## Al$_{5}$Ir$_{3}$Co$_{2}$ (space group C2/m)
DFT-HSE06 results
formation energy per atom: -0.88 eV atom⁻¹

## Pt$_{2}$Co$_{5}$ (space group C2/m)
DFT-HSE06 results
remark: doubtful: it includes the strain energy of another functional's geometry
formation energy per atom: -0.31 eV atom⁻¹

## SnMoSe$_{4}$ (space group Pmmn)
DFT-HSE06 results
remark: doubtful: it includes the strain energy of another functional's geometry
formation energy per atom: -0.24 eV atom⁻¹

## NaCl-type GdP
DFT-HSE06 results
remark: doubtful: it includes the strain energy of another functional's geometry
formation energy per atom: -1.73 eV atom⁻¹

## AlIr$_{2}$Mg$_{2}$ (space group Immm)
optPBE-vdW results
formation energy per atom: -0.58 eV atom⁻¹

## PtRb$_{2}$H$_{6}$ (space group Fm$\bar{3}$m)
DFT-r2SCAN results
formation energy per atom: -0.47 eV atom⁻¹

## Fe8Ni (space group I4/mmm)
DFT-r2SCAN results
formation energy per atom: -0.05 eV atom⁻¹

## Ga3BNP3 (space group Cm)
vdW-DF2 results
formation energy per atom: -0.23 eV atom⁻¹

## Ga$_{4}$Ni$_{2}$CoCa (space group R$\bar{3}$m)
MACE-MPA-0 (machine-learned potential) results
formation energy per atom: -0.39 eV atom⁻¹

## CaRu2S6 (space group P-31m)
DFT-PBEsol results
formation energy per atom: -0.65 eV atom⁻¹

## Zn$_{4}$LaMg$_{2}$ (space group I4/mmm)
DFT-PBEsol results
formation energy per atom: -0.22 eV atom⁻¹

## Pd$_{2}$Co$_{5}$Fe$_{7}$ (space group P4/mmm)
DFT-PBEsol results
formation energy per atom: -0.01 eV atom⁻¹